Simulation summary

We ran HSE06 ΔSCF on r2SCAN geometries on the (Ti$_\text{Hf}$–Mg$_\text{Hf}$) defect complex in HfZrO$_{4}$ in Pc (polar orthorhombic phase, Hf and Zr in alternate (001) planes, charge 0, atom: Mg with 7 O at 2.00 to 2.56 Å, part of the defect) (remark: such values missed their lab check, which had only other elements; the frozen core may make Mg's shifts 10 to 20% too large) and found that its Mg 2p XPS chemical shift vs. Mg on the Hf site (q = -2) is 0.30 eV.
We ran r2SCAN ΔSCF on the (V$_\text{O}$–Li$_\text{Mg}$) defect complex in cubic MgO in Fm-3m (charge -1, atom: Mg with 5 O at 2.11 to 2.12 Å, 2.1 Å from the defect) (remark: such values missed their lab check, which had only other elements; the frozen core may make Mg's shifts 10 to 20% too large) and found that its ΔBE(Mg 2p) vs. defect-free bulk is -0.85 eV, its Mg 2p initial-state CLS vs. defect-free bulk is -0.42 eV and its final-state contribution to the Mg 2p core-level shift relative to the perfect crystal is -0.43 eV.
When the (Mg$_\text{Zr}$–Mg$_\text{Zr}$) defect complex in baddeleyite (ZrO$_{2}$) (charge -2, atom: Mg with 6 O at 2.06 to 2.34 Å, part of the defect) is calculated with r2SCAN ΔSCF (remark: such values missed their lab check, which had only other elements; the frozen core may make Mg's shifts 10 to 20% too large), the Mg 2p XPS chemical shift vs. Mg on the Zr site (q = -2) is 0.09 eV, the initial-state Mg 2p binding-energy shift with respect to the Mg_Zr defect with charge -2 is 0.12 eV and the final-state contribution to the Mg 2p core-level shift relative to Mg on the Zr site in charge state -2 is -0.03 eV.